Computed values

TaNb3C2N2 (Cm) | PET-OMat-S (machine-learned potential) | volume: 13.1 Å³/atom
CsRbAgBiCl6 (F-43m) | TPSS | mean electron effective mass: 0.38 m_e
ordered MoSe1.75S0.25 (Cm) | GFN1-xTB (tight binding) (remark: doubtful: it relaxed to a cell whose proportions differ from the given one's by over 8%) | mean electron effective mass: 1.03 m_e
chromium thiobromide (Pmmn) | DFT (PBE) (remark: doubtful: it includes the strain energy of another functional's geometry) | formation energy: -0.93 eV/atom
Ca2SnZrO6 (Fm-3m), at 5 GPa | PBE0@PBE | calculated smallest direct gap: 6.413 eV
Ta3Ru2 (P4/mmm), -0.5% biaxial strain in the (100) plane | PET-MAD-S 1.6 (machine-learned potential) | volume: 16.1 Å³/atom
fluorite-type cobalt disilicide | DFT (PBE) | elastic constant C44: 86.82 GPa; vs expt.: C44 84 GPa (single crystal, 298 K, ultrasonic)
ordered SnS0.5Se0.5 (P4/mmm), on the lattice of Cd2SSe | DFT (PBE) | lowest optical phonon at the zone centre (negative if imaginary): 47.17 cm⁻¹